Calculations on the 197Au Mössbauer parameters of ZnAu2Pd (space group No. 123) with DFT-r2SCAN yield a gold quadrupole splitting Δ of -1.51 mm/s, an electric field gradient (EFG) Vzz at gold nuclei of -13.6 ×10²¹ V/m² and an asymmetry parameter of the electric field gradient at Au of 0.53. Calculations on the 197Au Mössbauer parameters of AuPd4Y5 (space group No. 123) with DFT-r2SCAN yield a gold quadrupole splitting Δ of -0.06 mm/s, an electric field gradient (EFG) Vzz at gold nuclei of -0.59 ×10²¹ V/m² and an asymmetry parameter of the electric field gradient at Au of 0.00.